Computed values

DFT (r2SCAN) predicts that BaPt<sub>4</sub>Zn<sub>9</sub> (space group I4/mcm) has an ε<sub>1</sub> at 633 nm of -13 and an imaginary permittivity ε″ at 633 nm of 14.
DFT (r2SCAN) gives ScPd4In (space group C2/m) an ε<sub>1</sub> at 633 nm of -4.1 and an imaginary permittivity ε″ at 633 nm of 20.
DFT (r2SCAN) predicts that Ti<sub>4</sub>MoN<sub>4</sub> (space group I4/m) has an ε<sub>1</sub> at 633 nm of -0.18 and an imaginary permittivity ε″ at 633 nm of 27.
DFT (r2SCAN) predicts that Ag<sub>3</sub>Au<sub>4</sub> (space group I4/mmm) has an ε<sub>1</sub> at 633 nm of -14 and an imaginary permittivity ε″ at 633 nm of 3.5.
DFT (r2SCAN) predicts that SrNi<sub>3</sub>Au<sub>2</sub> (space group P6/mmm) has an ε<sub>1</sub> at 633 nm of -4.8 and an imaginary permittivity ε″ at 633 nm of 18.
r2SCAN+rVV10 predicts that BaSrZn3 (space group Cmcm) has an ε<sub>1</sub> at 633 nm of -11 and an imaginary permittivity ε″ at 633 nm of 8.8.
DFT (r2SCAN) predicts that Nb<sub>7</sub>Ir<sub>6</sub> (space group R-3m) has an ε<sub>1</sub> at 633 nm of 0.44 and an imaginary permittivity ε″ at 633 nm of 36.
DFT (r2SCAN) predicts that Zr<sub>2</sub>NiAl (space group P-1) has an ε<sub>1</sub> at 633 nm of -3.6 and an imaginary permittivity ε″ at 633 nm of 20.